At the HSE06 hybrid DFT level, interstitial Li in amorphous ZrO2 (mean over sites) (remark: this method failed its lab check; a learned potential made the glass; the carrier often lies away from the defect) shows a (1+/0) CTL above the VBM of 4.60 eV and a (1+/0) CTL below the CBM of 0.61 eV.

According to HSE06 hybrid DFT, a C_O center in glassy O-La (40 at.% La, balance O) (mean over sites) (remark: this method failed its lab check; a learned potential made the glass) has a (2+/1+) CTL above the VBM of 3.10 eV, a (2+/1+) CTL below the CBM of 1.67 eV, a (1+/0) CTL above the VBM of 3.49 eV, a (1+/0) CTL below the CBM of 1.28 eV, a (1−/2−) CTL above the VBM of 3.27 eV and a (1−/2−) CTL below the CBM of 1.50 eV.

At the HSE06 hybrid DFT level, Al on Ge's site in amorphous GeO2 (mean over sites) (remark: this method failed its lab check; a learned potential made the glass) shows a (0/1−) CTL above the VBM of 1.58 eV and a (0/1−) CTL below the CBM of 3.65 eV.

According to r2SCAN meta-GGA, Sb on Al's site in amorphous LaAlO3 (mean over sites) (remark: the same calculation in HSE06 failed its lab check; a learned potential made the glass) has a (2+/1+) CTL above the VBM of 1.95 eV, a (1+/0) CTL above the VBM of 1.24 eV, a (0/1−) CTL above the VBM of 3.42 eV and a (2+/0) CTL above the VBM of 1.60 eV.